According to HSE06, V_O near the a-Al2O3/a-SiO2 interface (z = 2.1 Å into a-Al2O3 (z = 0 at interface 1), bonding neighbors: 3 Al) (remark: one site in one model; this method missed its lab check) has a Fermi contact coupling of 27Al at the atom carrying the most spin, charge state +1 of 713.1 MHz.